First-principles data

Task: estimate the GGA-PBE result for Ti5C2N3(1 0 0) (space group C2/m) (slab thickness = 8.7 Å).
Answer: E_surf 3.85 J/m^2

Task: estimate the GGA-PBEsol result for Zn2SSe(0 1 0) (space group Pmc2_1) (slab thickness = 6.7 Å).
Answer: E_surf 0.38 J/m^2